Ga₂O₃ (amorphous), Ga atom (bonded to 4 O; 2.71 Å from the defect) at an O vacancy (charge +2; the missing O was bonded to 3 Ga; nearest metals Ga at 1.4 Å, Ga at 2.0 Å, Ga at 2.3 Å, Ga at 2.7 Å and Ga at 3.3 Å) / HSE06 on r2SCAN geometries (remark: such values missed their lab check; a learned potential made the glass) / ⁷¹Ga quadrupole coupling constant (C_Q) -8.2 MHz
amorphous Ga-Zn mixed oxide with a molar Ga-to-Zn ratio of 1:1, Ga atom (bonded to 4 O; 3.64 Å from the defect) at an O vacancy (charge +2; the missing O was bonded to 2 Ga and 1 Zn; nearest metals Zn at 1.5 Å, Ga at 2.1 Å, Ga at 2.9 Å, Zn at 3.1 Å and Ga at 3.3 Å) / HSE06 on r2SCAN geometries (remark: such values missed their lab check; a learned potential made the glass; includes a lasting rearrangement of the glass) / ⁷¹Ga quadrupole coupling constant (C_Q) -17.6 MHz
amorphous 1:4:1 indium-gallium-zinc oxide, Ga atom (bonded to 5 O at 1.85 to 1.98 Å), defect-free, quenched sample 3 / HSE06 on r2SCAN geometries (remark: such values missed their lab check; a learned potential made the glass) / ⁷¹Ga quadrupole coupling constant (C_Q) 18.7 MHz
amorphous Ga-Zn oxide (Ga:Zn = 2:1), Ga atom (bonded to 5 O at 1.87 to 1.95 Å), defect-free, quenched sample 5 / HSE06 on r2SCAN geometries (remark: such values missed their lab check; a learned potential made the glass; the sign means little, as η is near 1) / ⁷¹Ga quadrupole coupling constant (C_Q) -11.9 MHz
amorphous Ga-Zn mixed oxide with a molar Ga-to-Zn ratio of 5:1, Ga atom (bonded to 4 O; to 5 O without the defect; 2.19 Å from the defect) at an O vacancy holding two H (charge +2; as one H on metal and a hydroxyl; the missing O was bonded to 3 Ga; nearest metals Ga at 1.8 Å, Ga at 2.0 Å, Ga at 2.2 Å, Ga at 3.1 Å and Zn at 3.6 Å) / HSE06 on r2SCAN geometries (remark: such values missed their lab check; a learned potential made the glass) / ⁷¹Ga quadrupole coupling constant (C_Q) -22.3 MHz
amorphous In-Ga mixed oxide with a molar In-to-Ga ratio of 1:2, Ga atom (bonded to 4 O; 2.33 Å from the defect) at interstitial H (charge +1; as a hydroxyl; nearest metals Ga at 2.3 Å, Ga at 2.7 Å, In at 2.7 Å, Ga at 2.8 Å and Ga at 2.9 Å) / HSE06 on r2SCAN geometries (remark: such values missed their lab check; a learned potential made the glass; includes a lasting rearrangement of the glass) / ⁷¹Ga quadrupole coupling constant (C_Q) 18.5 MHz